{"formula": "Ti3Nb3W2O16", "sg": "C2", "xc": "optB86b-vdW", "mass density [g/cm^3]": 6.45, "energy above the convex hull of competing phases [meV atom⁻¹]": 69, "DOS at EF [per eV per atom]": 0.28}
{"formula": "LiAlMo2N4", "sg": "P-3m1", "xc": "r2SCAN meta-GGA", "mass density [g/cm^3]": 6.36, "cohesive energy (E_coh) [eV atom⁻¹]": 5.37}
{"formula": "indium sulfide (In4S5)", "sg": "R-3m", "xc": "r2SCAN meta-GGA", "mass density [g/cm^3]": 5.02, "energy above the convex hull of competing phases [meV atom⁻¹]": 84, "cohesive energy (E_coh) [eV atom⁻¹]": 3.36, "DOS at EF [per eV per atom]": 0.21}
{"formula": "IMo3Te3", "sg": "R-3", "xc": "r2SCAN meta-GGA", "mass density [g/cm^3]": 6.97, "energy above the convex hull of competing phases [meV atom⁻¹]": -6, "cohesive energy (E_coh) [eV atom⁻¹]": 3.90, "DOS at EF [per eV per atom]": 0.41}